Formula  Symmetry  Functional  Result
Y2TcH6  #225  r²SCAN with the coupling to phonons  Sommerfeld coefficient γ in r2SCAN 37.92 mJ/(mol K²)
Lu2In4O9  #165  DFT (r2SCAN)  volume 13.0 Å³ per atom
SrInPbH  P63mc  DFT (r2SCAN)  density 6.33 g/cm³; cohesive energy 2.76 eV/atom
LaOsN  #131  DFT (r2SCAN)  density 10.38 g/cm³; energy above competing phases 291 meV/atom; cohesive energy 6.34 eV/atom; states at Fermi level 0.44 per eV per atom
MgTi4InC2  #187  DFT (r2SCAN)  formation energy -0.65 eV per atom
C4H5O2N3  #1  HSE06+D3  theoretical band gap 4.01 eV
Rb2AgSbI6  #148  r²SCAN+rVV10  volume 40.8 Å³ per atom
CaH4P2O8  P-1  PBE0  net magnetic moment 0.00 μB per atom
Ca3Pd  #62  DFT (r2SCAN)  theoretical band gap 0.00 eV
2H-LiTaSe2  #194  DFT (r2SCAN)  shear modulus 50 GPa; Young's modulus 122 GPa
lithium tetrahydrogallate (LiGaH4)  #63  r²SCAN+rVV10  formation energy -0.15 eV per atom
ZrCuGe2  #129  DFT (r2SCAN)  formation energy -0.51 eV per atom